Simulation summary

HSE06 on r²SCAN geometries predicts that an O atom (bonded to 2 In, 1 Ga and 1 Zn; 3.01 Å from the defect) at interstitial H (charge +1; as a hydroxyl; nearest metals Zn at 2.5 Å, Ga at 2.5 Å, In at 2.6 Å, Zn at 2.6 Å and In at 2.9 Å) in amorphous form of InGaZnO4 (remark: such values missed their lab check; a learned potential made the glass; includes a lasting rearrangement of the glass) has a quadrupole coupling C_Q of ¹⁷O of -2.55 MHz.